First-principles data

Calculations on TiTc₂Bi (Fm3̄m, #225) with r²SCAN yield a calculated energy band gap of 0.00 eV.

Calculations on Ge2N3H (Cmc21) with HSE yield a calculated energy band gap of 4.56 eV.

With GGA-PBEsol, we obtain for MgTi₃ (P6₃/mmc, #194) a calculated energy band gap of 0.00 eV.

With r²SCAN, we obtain for Ta₂Co₃Si (P6₃/mmc, #194) a calculated energy band gap of 0.00 eV.

With HSE, we obtain for CdI2-type silicon(IV) sulfide a calculated energy band gap of 2.22 eV.

Calculations on orthorhombic germanium(II) sulfide with HSE06 with spin-orbit coupling yield a calculated energy band gap of 1.68 eV. Measurements on GeS (Pnma) find a band gap of 1.8 eV (orthorhombic).

Calculations on Ag2MgSiTe4 (I-42m) with DD-RSH-CAM with spin-orbit coupling yield a calculated energy band gap of 1.46 eV.

With r²SCAN, we obtain for LiMnN₂ (I4̄2d, #122) a calculated energy band gap of 0.00 eV.